When NbW (Cmmm) (on the lattice of VW) is calculated with PBEsol, the lowest optical phonon frequency at Γ (imaginary shown as negative) is 204.2 1/cm.
When 2H delafossite copper gallium oxide is calculated with r²SCAN, the lowest optical phonon frequency at Γ (imaginary shown as negative) is 52.94 1/cm.